## wet-etch step in which aqueous F⁻ breaks the Si-O bond of the SiGe cluster model SiH$_2$(GeH$_3$)-OH, microsolvated by 3 extra waters, 1 mol/L etchant, associative route
ωB97M-V/SMD//B3LYP-D4 results
remark: this method missed its lab check; no saddle was found, so a constrained structure stands in for it
Gibbs energy of activation Δ‡G for TS1 measured from the isolated reactants (formation of the Si-F bond, 25 °C): 48.4 kJ mol⁻¹
G(TS2) − G(separated reactants) for Si–O bond breaking with H transfer at 25 °C: 82.8 kJ mol⁻¹

## the aqueous cleavage of the Si-N bond of Si(OSiH3)(NH2)2-NHSiH3 (a cluster model of silicon oxynitride) by HF with H3PO4, 3 further explicit waters, etchant at 1 mol/L, its parts already together, associative path
LC-ωPBE-D3(BJ)/SMD//B3LYP-D4 results
remark: this method missed its lab check
Gibbs energy of activation Δ‡G for TS1 measured from the isolated reactants (formation of the Si-F bond, 25 °C): -2.9 kJ mol⁻¹
G$_{rel}$ of the 1st intermediate (adduct, T = 25 °C, referenced to separated reactants): -51.1 kJ mol⁻¹
relative Gibbs energy of the adduct INT2 (25 °C, separated reactants as zero): -77.2 kJ mol⁻¹
Gibbs energy of the third activated complex (Si-O bond forming) minus the summed Gibbs energies of the individual reactants at 25 °C: -40.3 kJ mol⁻¹
Gibbs energy of the third reaction intermediate (adduct) minus the summed Gibbs energies of the individual reactants at 25 °C: -74.2 kJ mol⁻¹
ΔG$_{TS4}$ relative to the sum of the isolated reactants (transfer of 2 H, T = 25 °C): -66.3 kJ mol⁻¹